DFT results

crystal; symmetry; case; functional; remark; result
AsGa2In3Sb4; Imm2; (100) surface plane, t_film = 4.4 Å; AM05; -; theoretical band gap 0.96 eV
IrNiY2; P21/m; -; PET-OMat-S (machine-learned potential); -; volume 21.0 Å³ per atom
CaGe2Rh2; P4/nmm; neutral missing Rh atom (4-fold site), cell size N_atoms = 30; HSE06 hybrid DFT; -; density of states within about 0.4 eV of the Fermi level 0.350 states/eV per atom
Mo3Se4; R-3; C substituting for Se (3-fold site), 1 in 16; DFT-LDA; doubtful: it includes the strain energy of another functional's geometry; substitution energy 3.34 eV
I3NbO; C2; -; DSH; -; "theoretical widest gap near the Fermi level 1.909 eV; theoretical gap between filled and empty levels 1.909 eV"
InNiTiZn; F-43m; (110) surface plane, t_film = 8.7 Å; r2SCAN meta-GGA; -; "mean distance to the nearest neighbour 2.564 Å; distance between the film's outermost nuclei 7.521 Å; shortest distance between two atoms 2.450 Å"
In5As3Sb2; C2/m; neutral As-on-In antisite (site 1 of 3), 30-atom cell; HSE06 hybrid DFT; -; density of states within about 0.4 eV of the Fermi level 0.424 states/eV per atom
Ir2VW; P4/mmm; neutral missing W atom, 32-atom cell, chemical potentials of the pure elements; PET-OMAD-S (machine-learned potential); -; formation energy 2.56 eV
CN4Zr5; Immm; -; GGA-PBEsol; -; lowest optical phonon at the zone centre (negative if imaginary) 137.1 cm⁻¹
C4CrMo5N6Ta4; Cm; dopant pair: middle; PET-OMat-S (machine-learned potential); doubtful: the cells may differ in a second way, such as a distortion that only some of them made, so their differences needn't come from the stated change; interaction energy of the pair (negative for attraction) -0.399 eV
Sr8MgIn2; Immm; Sn substituting for In, 1 in 6; r²SCAN+SOC; doubtful: it includes the strain energy of another functional's geometry; substitution energy -0.57 eV
In5Ir2; C2/c; -; BEEF-vdW; -; density of states within about 0.4 eV of the Fermi level 0.295 states/eV per atom